Simulation summary

* CaMg5P4 (space group P-3m1, no. 164): r²SCAN computed band gap 1.67 eV